DFT results

| formula | system | method | remark | result |
|---|---|---|---|---|
| CHCHCHCHC* -> CHCCHCHC* + H* on γ-TiAl(110) with Al termination | - | rev-vdW-DF2 | this method missed its lab check; the surface itself rearranges | activation barrier from the adsorbed reactant 1.41 eV |
| iPrOH adsorbed on bare MgO(100) | coverage 0.71 per nm², intact | rev-vdW-DF2//r2SCAN+rVV10 | - | adsorption energy (negative if bound) -0.70 eV |
| the gas-phase dissociative ionization e⁻ + MgCp(SMe) → MgCp + SMe⁺ + 2 e⁻ | - | B2GP-PLYP-D3(BJ)//ωB97X-D3(BJ) | not checked against measurements | thermochemical threshold energy at 0 K 12.36 eV |
| monoclinic hafnium dioxide | C interstitial defect, charge +1, spin 1/2, about C1 symmetry, nucleus: O with 4 Hf at 2.08 to 2.24 Å, 2.54 Å from the atom with the most spin | HSE06 | - | net p spin on the atom (in its PAW sphere) 0.014 electrons |
| gas-phase reaction VCl2 → VCl + Cl | - | a collision-limit estimate on PBE0-D3(BJ) | not checked against measurements | log10 of an upper bound on the high-pressure rate constant in s⁻¹ (200 °C) -33.6; log10 of an upper bound on the high-pressure rate constant in s⁻¹ (300 °C) -24.8; log10 of an upper bound on the high-pressure rate constant in s⁻¹ (400 °C) -18.6 |
| twofold-coordinated N with a dangling bond (bonded to two Si) near the Si2N2O/Si(001) interface | 0.9 Å into the amorphous Si2N2O from interface 1, total charge 0, reaction: N• + H2 → N-H + H | RPBE | one path at one site in one model; the released atom ends up bonded, not free; an end point may not be fully relaxed; more than one step, with one saddle converged; the path dips below its start; not checked against measurements | forward barrier 1.11 eV |
| originally pristine α-quartz SiO2(0001) siloxane surface that has adsorbed 2.8 HBr per square nanometer | 1.44 nm² cell | r2SCAN+rVV10 | a rebuilt layer, which a real surface needn't reach | mean Bader charge (added Br bonded to 1 Si) -0.73 e; mean Br-Si bond length (added Br bonded to 1 Si) 2.181 Å |
| amorphous WO3 slab with a surface OH density of 4.1 per nm², modeling the native oxide on tungsten | reaction O-H* + HfI4 → O-HfI3* + HI, 1.46 nm² cell | HSE06-D3(BJ)//r2SCAN+rVV10 | r2SCAN+rVV10 missed its lab check on barriers; one patch of a glass that a learned potential made | activation barrier (from the adsorbed state) 0.72 eV; transition-state energy (relative to the separated reactants) -0.93 eV |
| formation of 2 O* from surface-bound O2 on the (0001) facet of Ru with 1.3 Cp rings per nm² already adsorbed | 1.59 nm² cell | rev-vdW-DF2 | this method missed its lab check on clean surfaces' barriers; an adsorbed state may be short-lived; it may split as it lands | activation barrier from the adsorbed reactant 0.01 eV |
| gas-phase reaction InBr3 + HF → InFBr2 + HBr | - | transition-state theory on PBE0-D3(BJ)//ωB97M-V | not checked against measurements; the saddle lies below the separated products; a lower saddle may have been missed; the barrier from the reactants' complex may be much higher | log10 of the rate per molecule in s⁻¹ under 100 Pa of the co-reactant (200 °C) -1.0; log10 of the rate per molecule in s⁻¹ under 100 Pa of the co-reactant (300 °C) 0.4; log10 of the rate per molecule in s⁻¹ under 100 Pa of the co-reactant (400 °C) 0.9 |
| bare Ag(111) substrate | ordered monolayer of the thiol C8H18S (R-SH → RS* + ½ H2, R = octyl), 4.63 molecules per nm², 1 per cell | rev-vdW-DF2 | without the metal adatoms that real thiolates bind | number of gauche bonds in the tails 0 per cell; mean number of bonds to the surface 2 per molecule; mean bond length from the molecule's S to the surface's Ag 2.52 Å |
| amorphous In-Zn oxide (In:Zn = 1:2) | O atom (bonded to 1 In and 3 Zn; 3.02 Å from the defect) at interstitial H (charge -1; as H on metal; nearest metals Zn at 1.6 Å, In at 2.0 Å, Zn at 2.3 Å, Zn at 2.8 Å and In at 3.3 Å) | r²SCAN | not checked against measurements; a learned potential made the glass; usually not the lowest form at this charge; without the cell's charged background, about 0.2 eV higher per unit of positive charge; with the core hole its sign may differ | initial-state O 1s binding-energy shift (relative to its element's mean in the defect-free film) -0.28 eV; initial-state O 1s binding-energy shift (relative to the same atom without the defect) -0.07 eV |